Simulation summary

At the PBEsol level, O6 Si2 Zr1 in C222, #21 (at 5 GPa) (remark: doubtful) shows a harmonic average of the effective mass of holes over crystal directions of 1.751 m0.
According to HISS, RuN3O3Br in P63mc (remark: doubtful) has a harmonic average of the effective mass of holes over crystal directions of 2.171 m0.